Calculated properties

Compound; Symmetry; Theory; Result
tetragonal Ca-Ti-Ir-Al compound CaTiIr2Al; I-4m2; DFT-r2SCAN; "reflectivity at 450 nm 52 %; reflectivity at 550 nm 46 %; reflectivity at 633 nm 50 %; reflectivity at 650 nm 50 %"
C8H11Cl2N3O4; P-1; r2SCAN+rVV10 shifted to the HSE06 gap; "refractive index in the long-wavelength limit 1.68; high-frequency dielectric constant ε_∞ 2.81; refractive index at 589 nm 1.70; birefringence in the long-wavelength limit 0.226; optical birefringence at 589 nm 0.246; Abbe number 34"
gallosilicate sodalite Na4Ga3Si3O12Cl; -; DFT-r2SCAN; "per-atom electron population of the occupied O(2p) states 5.1; band center ε_2p − E_VBM of occupied O states -1.91 eV; per-atom electron population of the occupied Cl(3p) states 5.8; band center ε_3p − E_VBM of occupied Cl states -0.55 eV"
orthorhombic Y-Ru-Au-Ga compound Y2RuAuGa4; Amm2; DFT-r2SCAN; "absorptive part of the interband relative permittivity at 0.5 eV 65; absorptive part of the interband relative permittivity at 0.75 eV 27; absorptive part of the interband relative permittivity at 1 eV 23; absorptive part of the interband relative permittivity at 1.25 eV 26; absorptive part of the interband relative permittivity at 1.5 eV 23; absorptive part of the interband relative permittivity at 2 eV 22"
orthorhombic Au-Zn-Ga compound Au6Zn5Ga; Cmmm; DFT-r2SCAN; "average QTAIM charge of Au -0.64 e; average QTAIM charge of Zn 0.63 e; average QTAIM charge of Ga 0.66 e"
triclinic C20H28Cd3N2O20; P-1; r2SCAN+rVV10; "m_e* at 4° from [1−10] 3.0 m_e; m_e* at 5° from [110] 7.4 m_e"
AgPd(SO4)2; C2/m; DFT-r2SCAN; ΔE to next VB (same spin) 0.15 eV
orthorhombic Ag-Zn-Ga compound Ag5ZnGa2; Pbam; DFT-r2SCAN; density of states at the Fermi level 0.28 per eV per atom